silicon, C–C defect pair (C$_\text{i}$–C$_\text{i}$), charge -1, spin 1/2, about Cs symmetry, nucleus: Si with 4 Si at 2.31 to 2.36 Å, 3.35 Å from the atom with the most spin, mean of 2 alike by r2SCAN on HSE06 geometries => site spin magnetisation (Voronoi-cell integration) 0.034 electrons
adsorbed iridium cluster of 2 atoms on single-layer MoTe$_2$, lowest-energy geometry found, no chemical reaction with the support by r2SCAN+rVV10 (remark: this method missed its lab check; rests on an intact structure that is metastable against reacting with the surface) => cluster binding energy per atom vs. separated adatoms on the surface (positive = bound) 0.20 eV, detachment energy of one atom to an isolated adatom 0.39 eV, per-atom energy with the bulk metal as zero 3.95 eV, cohesive energy per atom of the adsorbed cluster, including its bonding to the surface, vs. free atoms (positive = bound) 3.63 eV
cleavage of the ReOF$_3$–O bond in gas-phase ReO$_2$F$_3$ by PBE0-D3(BJ)//ωB97X-D3(BJ) (remark: not checked against measurements) => bond cleavage energy at 0 K 5.58 eV
Ru growth on Ru(0001) by thermal ALD with alternating pulses of (p-cymene)Ru(1,3-CHD) and O$_2$, doses: 10 Pa for 2 s then 100 Pa for 10 s, with 5 s purges, chd: 1,3-cyclohexadiene, cymene: p-cymene by a mean-field microkinetic model on rev-vdW-DF2 (worse than guessing on published processes) (remark: this model missed its lab check; the model has no sink for the precursor's carbon, so any that stays limits growth; no growth of Ru, with solid RuO2 favoured; that may be false, as this functional puts deposition too far uphill) => net Ru GPC at 100 °C 0.00 atoms/nm², net Ru GPC at 200 °C 0.00 atoms/nm²
reaction Sn(CH$_3$)$_4$(g) + SiH$_4$(g) → Sn(SiH$_3$)(CH$_3$)$_3$(g) + CH$_4$(g) by CCSD(T)//ωB97X-D3(BJ) (remark: not checked against measurements) => molar reaction enthalpy Δ$_r$H at T = 298 K -36.4 kJ/mol
a-InGaZnO$_4$ surface, OH coverage 6.9 nm⁻², reaction O-H* + HfCl4 → O-HfCl3* + HCl (first ligand exchange), periodic surface cell, 1.16 nm² by ωB97M-V//r2SCAN+rVV10 (remark: not checked against measurements; a more strongly bound state lies off this path; one patch of a glass that a learned potential made) => ΔE$_{ads}$ before reaction (negative if bound) -2.90 eV
the reaction Mo(cyclo[CCHCHCHCH])* → Mo* + cyclo[CCHCHCHCH]* on Mo(321) by rev-vdW-DF2 (remark: this method puts whole depositions too far uphill) => reaction energy relative to isolated adsorbed species, without coadsorbate interactions 0.09 eV
Si on the Al site at the coincidence interface between RuAl(110) and Ti-terminated TiN(111), one solute atom per 1.64 nm², with TiN strained 1.7% and -1.2% to fit a 13:21 surface-cell match at 11.3° rotation by PBEsol (remark: the same calculation in r2SCAN missed its lab check; an idealized interface, with no sites tried inside the TiN; the conductor would break within itself first) => effect of solute on work of separation, per solute atom, Rice-Wang (positive = cohesion-enhancing, negative = embrittling), TiN-side fracture surface carrying the solute 3.72 eV
gas-phase reaction WCl5(NH2Me) → WCl5 + MeNH2 by ωB97M(2)//PBE0-D3(BJ) (remark: this method missed its lab check; spin-orbit coupling is treated only roughly) => bond dissociation enthalpy at 298 K 136.2 kJ/mol
amorphous In-Zn oxide (In:Zn = 1:3), O atom (bonded to 2 In and 1 Zn; to 3 In and 1 Zn without the defect; 1.55 Å from the defect) at interstitial H (charge +1; as a hydroxyl; nearest metals Zn at 2.4 Å, Zn at 2.5 Å, Zn at 2.5 Å, Zn at 2.5 Å and In at 2.6 Å) by HSE06 on r2SCAN geometries (remark: such values missed their lab check; a learned potential made the glass) => ¹⁷O quadrupolar coupling constant C_Q 3.56 MHz
the gas-phase dissociative electron attachment e⁻ + GeMe3(OSiMe3) → GeMe2(OSiMe3)⁻ + CH3 by B2GP-PLYP-D3(BJ)//ωB97X-D3(BJ) (remark: not checked against measurements) => thermochemical threshold at 0 K 1.74 eV
amorphous SiO$_2$ with 4.1×10¹⁴ OH/cm², reaction O-H* + MoO2Cl2 → O-MoO2Cl* + HCl at a full inhibitor layer of benzotriazole (bound by benzotriazole + OH* → C6H4N3* + H2O; 2.1 per nm²), lateral cell area 1.45 nm², under 10 Pa of gas by transition-state theory on HSE06-D3(BJ)//r2SCAN+rVV10 (remark: not checked against measurements; one patch of a glass that a learned potential made; the slab has a lower form; with estimated vibrations) => base-10 logarithm of the per-site net rate in s⁻¹ at 250 °C, assuming no competing reactions -1.8, base-10 logarithm of the per-site net rate in s⁻¹ at 400 °C, assuming no competing reactions -1.5, base-10 logarithm of the per-site net rate in s⁻¹ at 550 °C, assuming no competing reactions -1.2
amorphous In-Ga-Zn oxide (In:Ga:Zn = 1:1:4), Zn atom (neighbours O at 1.98, 2.08, 2.09 and 2.16 Å; nearest metal Zn at 2.75 Å; 1.79 Å from the defect) at an O vacancy (charge +1; the missing O was bonded to 2 Ga and 1 Zn; nearest metals Ga at 1.6 Å, Zn at 1.8 Å, Ga at 2.0 Å, Ga at 3.3 Å and Ga at 3.4 Å) by LAK on r2SCAN geometries (remark: a learned potential made the glass; it may ionize in a larger cell; this form is never the stable one in HSE06) => N$_s$↑ − N$_s$↓ in the atom's PAW sphere 0.019 electrons, p-orbital spin population in the atom's PAW sphere 0.017 electrons, local d spin magnetization in the PAW sphere 0.016 electrons
ordered Sc$_{0.125}$Al$_{0.875}$N (Cm), Ni replacing Sc (Ni$_\text{Sc}$), ordered alloy, under the most favorable growth conditions for the defect, Δμ_Ni = 0 eV and Δμ_Sc = -3.33 eV relative to the elemental phases by r2SCAN with HSE06 band edges (remark: the host itself is unstable; the chemical potentials are unsure; the defect may not keep this charge in a larger cell; an unsure finite-size correction; not checked against measurements) => defect formation energy ΔH$_D$,q (q = +3, E$_F$ = E$_V$) 0.04 eV
Zr5Ir3 (P63/mcm), r2SCAN structure by PBEsol + Boltzmann transport with a constant mean free path (remark: not checked against measurements) => transverse orbital magnetoresistance Δρ/ρ at Bλ = 100 T nm (averaged over three axes) 5.4 %, transverse orbital magnetoresistance Δρ/ρ at Bλ = 1000 T nm (averaged over three axes) 97 %, longitudinal Lorentz-force magnetoresistance Δρ/ρ$_0$ (three-axis mean, B × mean free path = 100 T nm) 3.0 %, longitudinal Lorentz-force magnetoresistance Δρ/ρ$_0$ (three-axis mean, B × mean free path = 1000 T nm) 37 %
CaAg$_2$Ge$_2$ (I4/mmm), crystal structure from r2SCAN by r2SCAN + SOC + Boltzmann transport with a constant mean free path (remark: not checked against measurements) => transverse orbital magnetoresistance Δρ/ρ at Bλ = 100 T nm (averaged over three axes) 0.65 %, transverse orbital magnetoresistance Δρ/ρ at Bλ = 1000 T nm (averaged over three axes) 22 %, longitudinal Lorentz-force magnetoresistance Δρ/ρ$_0$ (three-axis mean, B × mean free path = 100 T nm) 0.29 %, longitudinal Lorentz-force magnetoresistance Δρ/ρ$_0$ (three-axis mean, B × mean free path = 1000 T nm) 12 %
gas-phase reaction WO2HBr → WO2 + HBr by PBE0-D3(BJ) (remark: not checked against measurements) => ΔH(298 K) of reaction 377.4 kJ/mol, entropy of reaction, ΔS$_{rxn}$ (T = 298 K, P = 1 bar) 139 J/(mol K)
polar orthorhombic (Pca21) HfO2 with Fe on 12.5% of the cation sites and compensating vacancies on 3.12% of the O sites, stress-free, one quasi-random Hf28Fe4O62 cell, single domain, axis 1 the long one and 3 along the polarization as counted from fluorite by PBEsol (remark: not checked against measurements; the gap is narrow, which makes responses unsure) => piezoelectric modulus d$_{33}$ -1.7 pm/V, piezoelectric modulus d$_{31}$ -3.7 pm/V, piezoelectric modulus d$_{32}$ -2.5 pm/V, piezoelectric modulus d$_{15}$ -2.5 pm/V, piezoelectric modulus d$_{24}$ 6.3 pm/V, clamped-film piezoelectric coefficient d33,f along c -3.47 pm/V
In$_2$O$_3$ (amorphous), In atom (bonded to 5 O at 2.04 to 2.55 Å), defect-free quenched configuration #2 by r2SCAN with semicore states (remark: such values missed their lab check, which had only other elements; a learned potential made the glass) => C_Q(¹¹⁵In) 309 MHz
NbRh3 (Pm-3m), r2SCAN structure by r2SCAN => ⟨v$_F$⟩ 6.40 ×10⁵ m/s
one N atom replacing one O atom in amorphous In-Zn oxide (In:Zn atomic ratio 1:2), O site, originally CN = 4 with r(Zn–O) = 1.95, 2.03 Å and r(In–O) = 2.12, 2.51 Å by DD-PBE0 (remark: a learned potential made the glass; not checked against measurements, and a related check on crystals missed; a single hole may be bound too weakly; one site in one model; includes a lasting rearrangement of the glass) => effective correlation energy U 0.16 eV
nickel monoaluminide (Pm-3m), freestanding 1.29 nm (100) film, ordered array of 6.1 chlorine adatoms per nm² on the upper face of 9 atomic layers ending in aluminum on both sides by r2SCAN => electronic density of states D(E$_F$) per atom of the conducting material 0.432 states/(eV atom)
nitrogen-doped t-ZrO$_2$ (P42/nmc), anion-site dopant fraction 6.25%, compensating oxygen-vacancy fraction 3.12% of O sites, Zr$_{32}$O$_{58}$N$_4$ supercell, zero stress by HSE06 (remark: not checked against measurements) => theoretical bandgap (counting any defect levels) 4.90 eV
loss of H⁺ from the C$_4$H$_{14}$N$_3$⁺ cation to give neutral C$_4$H$_{13}$N$_3$ in water, ligand, in any protonation state: diethylenetriamine by PBE0-D3(BJ)/SMD//B3LYP-D4 with no outer waters and a literature proton hydration energy (remark: the same calculation in ωB97M-V/SMD missed its lab check; the method's mean absolute error on like measurements is 3.8 log units) => acid ionization constant (pK_a) at 25 °C 12.9